{"compound": "gaseous MnBr(CO)", "system": "name: bromo(carbonyl)manganese", "method": "ωB97M-V//ωB97X-D3(BJ)", "remark": "spin-contaminated; the ion may have a lower form", "Mn(3d) character of the attached electron's orbital at the anion's equilibrium geometry [%]": 40, "C(2p) character of the attached electron's orbital at the anion's equilibrium geometry [%]": 33, "O(2p) character of the attached electron's orbital at the anion's equilibrium geometry [%]": 21, "added-electron orbital character not attributable to occupied free-atom shells (geometry-optimized anion) [%]": 6, "√⟨r²⟩ of the excess-electron orbital at the anion's equilibrium structure [angstrom]": 1.6}